Calculated properties

Formula  Space group  Method  Remark  Heat of formation [eV per atom]
tetragonal Rh3Ni  I4/mmm  HSE  doubtful: it includes the strain energy of another functional's geometry  -0.06
hexagonal Ca2Cu3Zn  P63/mmc  r2SCAN+rVV10  -  -0.12
Fe3Co2Ni3  P3m1  PET-OMat-S (machine-learned potential)  -  0.02
cubic Co5Se8  F-43m  HSE  doubtful: it includes the strain energy of another functional's geometry  -0.25
orthorhombic MoReS3Te  Pmn21  HSE06+D3(BJ)  doubtful: it includes the strain energy of another functional's geometry  -0.55
monoclinic Si2CSn  P2/m  HSE  doubtful: it includes the strain energy of another functional's geometry  0.47
orthorhombic ordered La2YSb1.5P0.5  Amm2  vdW-DF-cx  doubtful: it includes the strain energy of another functional's geometry  -1.10
monoclinic ordered Ga0.5Al1.5NP  Cm  DFT-LDA  doubtful: it includes the strain energy of another functional's geometry  -0.80
VHf2TaC4  R-3m  DFT-LDA  doubtful: it includes the strain energy of another functional's geometry  -0.78
La4AlInO  I4mm  r2SCAN+D3(BJ)  -  -1.15
cubic NbFeIrAl  F-43m  r²SCAN  -  -0.53
Nb2RuAl3  P63/mmc  PET-MAD-S 1.6 (machine-learned potential)  -  -0.55
monoclinic Zn2In2PNO2  Pm  SevenNet-l3i5 (machine-learned potential)  -  -0.64
Ba2Sn3PbTe6  Cm  r²SCAN  -  -0.87
monoclinic CoNi4Cu2  C2/m  PET-OMat-S (machine-learned potential)  -  0.03
hexagonal Zr3Ti3Sn2Si  P-62m  HSE  -  -0.71
tetragonal Ni5Au4  I4/mmm  r²SCAN  doubtful: it includes the strain energy of another functional's geometry  0.11
hexagonal Pd2AsTe  P-6m2  r²SCAN  -  -0.30
monoclinic Ag4CdGe2S7  Cc  r2SCAN+SOC  doubtful: it includes the strain energy of another functional's geometry  -0.40
hexagonal Ta2VFe3  P63/mmc  r²SCAN  doubtful: it includes the strain energy of another functional's geometry  -0.07
RhPSe  P213  HSE  -  -0.88
tetragonal La3GeN  P4/mbm  r2SCAN+rVV10+SOC  -  -1.08
orthorhombic Sr2Pd  Pnma  PET-MAD-S 1.6 (machine-learned potential)  -  -0.42
trigonal Pt2AuTe3  P-3m1  r2SCAN+SOC  doubtful: it includes the strain energy of another functional's geometry  -0.25
trigonal Sc2In3AlN6  P31m  MACE-MPA-0 (machine-learned potential)  -  -0.75
cubic TiVCoAl  F-43m  r2SCAN+rVV10  -  -0.42
monoclinic ordered WS1.5Te0.5  P2/m  PET-OMat-S+D3(BJ) (machine-learned potential)  -  -0.72
tetragonal Ba7GaBi2O2  I4/mmm  r²SCAN  -  -1.53
tetragonal W4PtCuAl10  I4/mmm  TPSS  doubtful: it includes the strain energy of another functional's geometry  -0.12
tetragonal RhCo  P4/mmm  DFT-LDA  doubtful: it includes the strain energy of another functional's geometry  0.16
cubic MgHfIr2  Fm-3m  MS1  doubtful: it includes the strain energy of another functional's geometry  -0.81
TaNb5C3Se6  Cm  r2SCAN+D3(BJ)-ATM  -  -0.93